DFT-HSE06 predicts that a neutral vacant zirconium site (Va_{Zr}) (13-fold site) in zirconium ruthenium telluride (Zr6RuTe2) in P31m (relative to the pure elements, supercell of 27 atoms) (remark: doubtful: it includes the strain energy of another functional's geometry) has a defect formation energy of 2.05 eV.

SevenNet-l3i5 (machine-learned potential) gives a zirconium dopant on a niobium site (Zr_{Nb}) in Nb2GaC MAX phase (1 out of 16) a substitution energy of -0.53 eV.